Calculated properties

- Nb₃Si₂ (P4/mbm), (100) plane strained biaxially by +1.6%: LAK electronic DOS in a window of about ±0.2 eV centered on the Fermi energy 0.599 states/eV per atom
- MgIrRhAl (F-43m), +3% equibiaxial strain in (001), other strain components zero: DFT-PBEsol electronic DOS in a window of about ±0.2 eV centered on the Fermi energy 0.288 states/eV per atom, mean magnitude of the group velocity on the Fermi surface 8.681 10⁵ m/s, energy relative to the unstrained structure 30.87 meV/atom, average of the two in-plane principal stresses (tension taken as positive) 11.30 GPa
- Hf3Pt (Cmcm): BLYP electronic DOS in a window of about ±0.2 eV centered on the Fermi energy 1.140 states/eV per atom
- CuScSeTe (R3m), in the CuGaSeTe lattice: r²SCAN+rVV10 electronic DOS in a window of about ±0.2 eV centered on the Fermi energy 0.288 states/eV per atom
- Ba₂Pd₄AuSb₃ (P-4m2): AM05 electronic DOS in a window of about ±0.2 eV centered on the Fermi energy 0.485 states/eV per atom
- AsSb (P6₃/mmc): HSE06+D3(BJ) electronic DOS in a window of about ±0.2 eV centered on the Fermi energy 0.391 states/eV per atom, mean magnitude of the group velocity on the Fermi surface 10.57 10⁵ m/s
- ZrNb₂Mn (P4/mmm), +3% [110] uniaxial strain: WC electronic DOS in a window of about ±0.2 eV centered on the Fermi energy 0.971 states/eV per atom, mean magnitude of the group velocity on the Fermi surface 3.507 10⁵ m/s
- PtCu₆Ge (P-6m2): MS1 electronic DOS in a window of about ±0.2 eV centered on the Fermi energy 0.289 states/eV per atom